First-principles data

At the r²SCAN+rVV10 with HSE06 band edges level, a HfNCl/GaGeTe heterobilayer shows a conduction band offset Ec(HfNCl) − Ec(GaGeTe) of -0.427 eV.

According to r²SCAN+rVV10 with HSE06 band edges, a CdPSe3/MoSe2 heterobilayer has a conduction band offset Ec(CdPSe3) − Ec(MoSe2) of -0.035 eV.

According to r²SCAN+rVV10 with HSE06 band edges, a MgAl2S4/ZrNCl heterobilayer has a conduction band offset Ec(MgAl2S4) − Ec(ZrNCl) of 1.624 eV.

According to r²SCAN+rVV10 with HSE06 band edges, a Mo0.25W0.75Te2/ZrS2 heterobilayer (remark: unreliable, as it has next to no gap) has a conduction band offset Ec(Mo0.25W0.75Te2) − Ec(ZrS2) of 1.177 eV.

At the r²SCAN+rVV10 with HSE06 band edges level, GaS on SiH shows a conduction band offset Ec(GaS) − Ec(SiH) of -0.872 eV.

At the r²SCAN+rVV10 with HSE06 band edges level, In2Se3-tet on arsenene shows a conduction band offset Ec(In2Se3-tet) − Ec(arsenene) of -0.397 eV.

According to r²SCAN+rVV10 with HSE06 band edges, a Mo0.5W0.5Se2/MoTe2 heterobilayer has a conduction band offset Ec(Mo0.5W0.5Se2) − Ec(MoTe2) of 0.060 eV.

According to r²SCAN+rVV10 with HSE06 band edges, a ZrSe3/WSi2N4 heterobilayer has a conduction band offset Ec(ZrSe3) − Ec(WSi2N4) of -1.601 eV.

At the r²SCAN+rVV10 with HSE06 band edges level, a Mo0.75W0.25S2/ZrSSe heterobilayer shows a conduction band offset Ec(Mo0.75W0.25S2) − Ec(ZrSSe) of 0.839 eV.

According to r²SCAN+rVV10 with HSE06 band edges, a TeO2/GaS heterobilayer has a conduction band offset Ec(TeO2) − Ec(GaS) of 0.588 eV.

At the r²SCAN+rVV10 with HSE06 band edges level, a PtSe2/PtTeS heterobilayer shows a conduction band offset Ec(PtSe2) − Ec(PtTeS) of 0.955 eV.

According to r²SCAN+rVV10 with HSE06 band edges, a Mo0.5W0.5S2/MoSe2 heterobilayer has a conduction band offset Ec(Mo0.5W0.5S2) − Ec(MoSe2) of -0.217 eV.